Calculated properties

| formula | system | method | remark | result |
|---|---|---|---|---|
| gaseous InFI2 | name: fluorodiiodoindium | binary-encounter-Bethe (BEB) theory on G0W0 levels//ωB97X-D3(BJ) | not checked against measurements | electron-impact ionization rate coefficient (Maxwellian electrons, kT = 2 eV) 5.6e-16 m³/s; electron-impact ionization rate coefficient (Maxwellian electrons, kT = 3 eV) 4.4e-15 m³/s; electron-impact ionization rate coefficient (Maxwellian electrons, kT = 5 eV) 2.6e-14 m³/s; electron-impact ionization rate coefficient (Maxwellian electrons, kT = 10 eV) 1.2e-13 m³/s |
| amorphous In-Zn-O with In:Zn = 1:1 | interstitial H (charge -1) | r²SCAN | not checked against measurements; a learned potential made the glass; without the cell's charged background, about 0.2 eV higher per unit of positive charge; with the core hole its sign may differ; some sites may ionize in a larger cell; some sites aren't minima in HSE06; some sites include a lasting rearrangement of the glass; most sites probably have a lower form | initial-state O 1s binding-energy shift (averaged over the O within 4 Å of the defect, relative to the same atoms without it, mean over 29 sites) -0.09 eV; initial-state O 1s binding-energy shift (averaged over the O within 4 Å of the defect, relative to the same atoms without it, lowest of 29 sites) -0.20 eV; initial-state O 1s binding-energy shift (averaged over the O within 4 Å of the defect, relative to the same atoms without it, highest of 29 sites) 0.11 eV |